{"compound": "monoclinic LiCuO₂", "space_group": "C2/c, No. 15", "method": "r2SCAN+rVV10", "density [g/cm³]": 4.16, "E_coh [eV/atom]": 4.10}
{"compound": "monoclinic AgVP₂S₆", "space_group": "P2/c, No. 13", "method": "r2SCAN+rVV10", "density [g/cm³]": 3.35, "energy above the convex hull of competing phases [meV atom⁻¹]": -18, "E_coh [eV/atom]": 3.90}
{"compound": "UTa2WC4", "space_group": "P63/mmc", "method": "DFT (r2SCAN)", "density [g/cm³]": 14.82, "energy above the convex hull of competing phases [meV atom⁻¹]": 100, "E_coh [eV/atom]": 7.91, "total DOS at the Fermi energy [per eV per atom]": 0.38}
{"compound": "trigonal Mn₂GeO₆", "space_group": "P3̄1m, No. 162", "method": "DFT (r2SCAN)", "density [g/cm³]": 5.71, "energy above the convex hull of competing phases [meV atom⁻¹]": 74, "E_coh [eV/atom]": 4.91}
{"compound": "tetragonal Ba₂Mn₃As₃F", "space_group": "P4/nmm, No. 129", "method": "r2SCAN+rVV10", "density [g/cm³]": 5.66, "energy above the convex hull of competing phases [meV atom⁻¹]": -15, "E_coh [eV/atom]": 4.32}
{"compound": "CsCl-type CsBr", "space_group": "Pm-3m", "experiment": "density = 4.43 g/cm³ (CsCl type), cohesive energy = 591 kJ/mol (heats of formation)", "method": "DFT (r2SCAN)", "density [g/cm³]": 4.37, "energy above the convex hull of competing phases [meV atom⁻¹]": -297, "E_coh [eV/atom]": 3.03}
{"compound": "rhombohedral NiF₃", "space_group": "R3̄, No. 148", "method": "r2SCAN+U", "density [g/cm³]": 4.48, "energy above the convex hull of competing phases [meV atom⁻¹]": -100}
{"compound": "monoclinic NiMo₂O₇", "space_group": "C2/c, No. 15", "method": "DFT (r2SCAN)", "density [g/cm³]": 5.34, "E_coh [eV/atom]": 5.50}
{"compound": "cubic Ti₂ZnIn", "space_group": "Fm3̄m, No. 225", "method": "DFT (r2SCAN)", "density [g/cm³]": 6.63, "energy above the convex hull of competing phases [meV atom⁻¹]": 142, "E_coh [eV/atom]": 3.44, "total DOS at the Fermi energy [per eV per atom]": 0.58}
{"compound": "KBiP2S6", "space_group": "P21", "method": "DFT (r2SCAN)", "density [g/cm³]": 3.32, "energy above the convex hull of competing phases [meV atom⁻¹]": -17, "E_coh [eV/atom]": 3.39}
{"compound": "tetragonal LiRh₂Si₂", "space_group": "I4/mmm, No. 139", "method": "DFT (PBE)", "density [g/cm³]": 5.68, "energy above the convex hull of competing phases [meV atom⁻¹]": 48, "E_coh [eV/atom]": 5.14, "total DOS at the Fermi energy [per eV per atom]": 0.44}
{"compound": "La4Ge3", "space_group": "I-43d", "method": "DFT (r2SCAN)", "density [g/cm³]": 6.20, "E_coh [eV/atom]": 4.88, "total DOS at the Fermi energy [per eV per atom]": 0.026}
{"compound": "orthorhombic K₄LiAlS₄", "space_group": "I222, No. 23", "method": "DFT (PBE)", "density [g/cm³]": 1.98, "energy above the convex hull of competing phases [meV atom⁻¹]": -19, "E_coh [eV/atom]": 3.37}
{"compound": "LuFeC2", "space_group": "Amm2", "method": "DFT (r2SCAN)", "density [g/cm³]": 9.16, "energy above the convex hull of competing phases [meV atom⁻¹]": 48, "E_coh [eV/atom]": 6.32, "total DOS at the Fermi energy [per eV per atom]": 0.41}
{"compound": "triclinic Hg₂NiWO₆", "space_group": "P1, No. 1", "method": "DFT (r2SCAN)", "density [g/cm³]": 8.26, "energy above the convex hull of competing phases [meV atom⁻¹]": 133, "E_coh [eV/atom]": 4.28}
{"compound": "tetragonal HgGa₂CrCl₈", "space_group": "P4̄, No. 81", "method": "r2SCAN+U", "density [g/cm³]": 3.17, "energy above the convex hull of competing phases [meV atom⁻¹]": 55}
{"compound": "trigonal Li₂AgB₂", "space_group": "P3̄m1, No. 164", "method": "DFT (r2SCAN)", "density [g/cm³]": 4.02, "E_coh [eV/atom]": 3.78, "total DOS at the Fermi energy [per eV per atom]": 0.238}
{"compound": "orthorhombic Na₂S₃", "space_group": "Cmcm, No. 63", "method": "r2SCAN+rVV10", "density [g/cm³]": 1.82, "E_coh [eV/atom]": 3.06}
{"compound": "cubic TiFe₂Ir", "space_group": "F4̄3m, No. 216", "method": "DFT (r2SCAN)", "density [g/cm³]": 10.91, "energy above the convex hull of competing phases [meV atom⁻¹]": 51, "E_coh [eV/atom]": 5.71, "total DOS at the Fermi energy [per eV per atom]": 0.34}
{"compound": "monoclinic Rb₃ZnP₂H", "space_group": "Cm, No. 8", "method": "DFT (r2SCAN)", "density [g/cm³]": 2.75, "E_coh [eV/atom]": 2.26}
{"compound": "cubic BaMg", "space_group": "Pm3̄m, No. 221", "method": "DFT (PBE)", "density [g/cm³]": 3.24, "energy above the convex hull of competing phases [meV atom⁻¹]": 9, "E_coh [eV/atom]": 1.75, "total DOS at the Fermi energy [per eV per atom]": 0.80}
{"compound": "CsRbCrO4", "space_group": "P3m1", "method": "DFT (r2SCAN)", "density [g/cm³]": 3.85, "energy above the convex hull of competing phases [meV atom⁻¹]": 23, "E_coh [eV/atom]": 4.46}
{"compound": "orthorhombic NaBe₄As₃", "space_group": "Cmcm, No. 63", "method": "DFT (PBE)", "density [g/cm³]": 3.77, "energy above the convex hull of competing phases [meV atom⁻¹]": -7, "E_coh [eV/atom]": 3.33}
{"compound": "stannite Cu₂HgSiTe₄", "space_group": "I4̄2m, No. 121", "experiment": "density = 6.5416 g/cm³ (tetragonal, calculated from X-ray cell)", "method": "r2SCAN+rVV10", "density [g/cm³]": 6.53, "energy above the convex hull of competing phases [meV atom⁻¹]": 0, "E_coh [eV/atom]": 3.11}